Calculated properties

ferroelectric lithium niobate (R3c, No. 161), B replacing Li (B<sub>Li</sub>) / DFT-r2SCAN / unpaired-electron count n<sub>unp</sub> at a net charge of +2 0.0 / unpaired-electron count n<sub>unp</sub> at a net charge of +1 1
hydroxylated (-111) surface of monoclinic ZrO<sub>2</sub> with 4.5 bridging OH groups per nm², N atom (in C9H17N2Zr; bonded to 2 C and Zr, and to Zr of the surface; one of 2 alike) of the adsorbed product of the step O-H* + ZrCp(NMe2)3 → O-Zr(C5H5)(NMe2)2* + HNMe2, coverage 0.75 per nm² / r2SCAN ΔSCF on r2SCAN+rVV10 geometries (remark: not checked against measurements; the product may have lower forms) / N 1s XPS peak shift on the binding-energy scale, referenced to the N site bonded to 2 C and Zr in the gas-phase ZrCp(NMe2)3 precursor -0.31 eV / initial-state part of the N 1s shift (relative to N bonded to 2 C and Zr in gaseous ZrCp(NMe2)3) 0.74 eV / final-state (screening) part of the N 1s shift (relative to N bonded to 2 C and Zr in gaseous ZrCp(NMe2)3) -1.05 eV
SiHBr + H⁻ channel of DEA to gaseous SiH<sub>2</sub>Br / CCSD(T)//ωB97X-D3(BJ) (remark: not checked against measurements) / thermochemical threshold E<sub>th</sub>(0 K) 1.76 eV
first transition state in the aqueous cleavage of the Si-N bond of Si(NHSiH3)2(OH)-NHSiH3 (a cluster model of silicon nitride) by H3PO4 with H3O⁺, 3 further explicit waters, etchant at 1 mol/L, its parts already together, associative path; at this point: Si-O forms / B3LYP-D4/C-PCM / d(Si–N) for the bond to the leaving group 1.712 angstrom / magnitude of the imaginary vibrational frequency 59 cm⁻¹ / r(Si–O, forming) 2.466 angstrom / entering group–reaction centre–leaving group angle 77 degrees